Calculated properties

C11H8BrN3O3 in P21, No. 4 | r2SCAN+rVV10 | electron mass (along b): 34 m_e